Calculated properties

PBEsol run on Ge₂HfN₄ (R3m) finished: calculated direct gap E_g,dir = 1.001 eV
GLLB-SC run on ordered GeS₀.₅Se₀.₅ (Pmn2₁), -1.5% biaxial strain in the (010) plane finished: hole eff. mass (directional harmonic avg.) = 0.269 m₀
r²SCAN+rVV10 run on Cd₃MnTe₄ (Pmm2) finished: electron effective mass m* = 0.14 m₀
PBEsol run on ordered Mg₀.₇₅Zn₀.₂₅O (R-3m), -2.25% biaxial strain in the (10-10) plane finished: calculated direct gap E_g,dir = 3.494 eV
PET-MAD-S 1.6+D3(BJ) (machine-learned potential) run on ScGaN2 (P4/mmm), +0.8% uniaxial strain along [110] finished: strain energy E_s = 0.680 meV atom⁻¹, uniaxial stress (tension positive) = 2.560 GPa
PET-OMat-S+D3(BJ) (machine-learned potential) run on Sn3Ge3N8 (Pm), -1% biaxial strain in the (001) plane finished: strain energy E_s = 1.740 meV atom⁻¹, avg. in-plane stress (+ = tension) = -2.037 GPa
r2SCAN run on Se₂Ta, ultrathin sheet, +1.5% uniaxial strain along a shortest lattice vector, other dimensions held (remark: without LO-TO splitting) finished: highest optical phonon frequency at Γ = 256 cm-1
PBE run on ordered Sc₀.₈In₀.₂N (R-3m), +0.8% biaxial strain in the (0001) plane finished: strain energy E_s = 1.947 meV atom⁻¹, avg. in-plane stress (+ = tension) = 3.478 GPa
MACE-MPA-0 (machine-learned potential) run on Ba2MgCl4I2 (I4/mmm) (remark: without LO-TO splitting) finished: highest optical phonon frequency at Γ = 332 cm-1
AM05 run on BrMn₂N (P3m1), on the lattice of Co2NBr (remark: doubtful) finished: mean magnitude of the group velocity on the Fermi surface = 2.003 10⁵ m/s
PET-MAD-S 1.6 (machine-learned potential) run on Al3GaP4 (Cm), +1.2% uniaxial strain along [010] finished: strain energy E_s = 1.133 meV atom⁻¹, uniaxial stress (tension positive) = 1.492 GPa
PBEsol run on FePd (P-6m2) finished: C11 = 295.6 GPa, C12 = 152.3 GPa, C13 = 124.1 GPa, C33 = 342.8 GPa, C44 = 62.76 GPa, ν_VRH = 0.331